Calculated properties

compound; system; functional; remark; reaction energy (to the adsorbed products, before desorption) [eV]
(2×1) Si₀.₅Ge₀.₅(100) with one chlorine atom chemisorbed on each atom of the surface dimers; "etch step (*Si)SiCl3 + *Ge-Cl → *Si-*Ge + SiCl4(g), where the two that stay were already bonded before the step (SiCl4 leaving, with a neighbour's Cl; once the site has reacted with 2 Cl2), 1.22 nm² cell, at the silicon atom that initially has bonds of 2.05, 2.05 and 2.06 Å to chlorine and 2.46 Å to silicon and loses the 2.46 Å bond"; rev-vdW-DF2//r2SCAN+rVV10; "not checked against measurements; includes the strain of a crowded layer; may include the relief of strain in an etched pit; one random arrangement of the alloy"; -0.63